First-principles data

compound, symmetry, case, functional, HR factor of the defect, room-temperature linewidth of the acceptor emission band [eV]
In2GaAlP4, P2221, Si_{P} center, "the study of a defect (r2SCAN+rVV10, along one configuration coordinate)", 3.4, 0.20